compound; symmetry; theory; volume [Å³/atom]
MnTiTe4; #164; rVV10; 27